Computed values

CaCl2 (space group P42/mnm) | r2SCAN+rVV10 | magnetization M 0.00 Bohr magnetons per atom
RbLaO2 (space group R-3m, #166), temperature: 300 | Boltzmann equation in PET-MAD (on a structure that the potential relaxed and DFT didn't) | mean lattice thermal conductivity κ_L at 300 K (BTE, machine learning potential) 3.40 W/m·K | largest eigenvalue of the κ_l tensor at 300 K (MLIP + BTE) 4.30 W/m·K | κ_L along the lowest-κ direction at 300 K (MLIP, BTE) 1.60 W/m·K | max-to-min anisotropy ratio of the phonon thermal conductivity at 300 K from BTE calculations with a machine-learned force field 2.61 | Tr(κ_L)/3 of the isotope-pure crystal at 300 K from the phonon Boltzmann equation with an ML interatomic potential 3.40 W/m·K | mode-averaged relative phonon linewidth ⟨Γ/ω⟩ (MLFF + BTE, 300 K) 3.9 %
Hg6(PF6)Te4F3 (space group R3, #146) | r2SCAN with independent particles and HSE06's gap, where absorption reaches 1 per μm | E(α = 1 μm⁻¹) 3.83 eV
Cs2KSbF6 (space group R3m) | r2SCAN+U | cell volume per atom 21.2 Å^3/atom
NaTl2Sn (space group P4/mmm, #123) | DFT (r2SCAN) | E_form -0.07 eV/atom
MoPo2Te2 (space group P-6m2, #187) | r2SCAN+rVV10 | ρ_calc 8.62 g/cc | decomposition energy (negative if stable) 129 meV atom⁻¹ | E_coh per atom 3.24 eV/atom | total density of states (TDOS) at E_F 0.52 per eV per atom
Ca2CdIn (space group Fm-3m) | DFT (r2SCAN) | ρ_calc 4.55 g/cc | decomposition energy (negative if stable) -10 meV atom⁻¹ | E_coh per atom 2.41 eV/atom | total density of states (TDOS) at E_F 0.46 per eV per atom
MoPb12S2 (space group P-3m1, #164) | r2SCAN+rVV10 | largest atomic magnetic moment 1.58 μB | magnetic polarization J 0.00 T | magnitude of the spin polarization at the Fermi level 0.0 % | energy of the lowest non-ferromagnetic order relative to the ferromagnetic state -210 meV per magnetic atom
CaPdIn4 (space group Cmcm) | DFT (r2SCAN) | E_form -0.53 eV/atom
ErSeI (space group Pmmn) | DFT (r2SCAN) | m*_e along the lightest axis 0.68 m0 | largest principal value of the conduction-band effective mass tensor 1.81 m0 | electron density-of-states effective mass 2.17 m0 | energy separation to the next conduction band at the CBM 0.04 eV | minimum energy separation to the next conduction band for states near the CBM 0.00 eV | effective hole mass m_h* along the direction of smallest mass 0.65 m0
Na3Cu3P2 (space group P-3m1, #164) | an optimally tuned hybrid (PBE-based) | tuned fraction of short-range exact exchange 24.2 % | spread of the Wannier function used for tuning 3.44 Å²
KNaAgPS4 (space group I-4, #82) | DFT (r2SCAN) | cell volume per atom 23.8 Å^3/atom
zirconium diantimonide (ZrSb2) (space group P4/nmm, #129) | DFT-PBEsol | E_form -0.56 eV/atom
MoGa2 (space group I4/mmm, #139) | DFT (r2SCAN) | magnetization M 0.00 Bohr magnetons per atom
Bi2(IO3)3(IO4) (space group P212121, #19) | hybrid DFT (HSE06) | computed bandgap energy 4.46 eV
BaRu2Sb2 (space group I4/mmm, #139) | isotropic Eliashberg theory in PBEsol | superconducting critical temperature T_c from the isotropic Eliashberg equations 0.0 K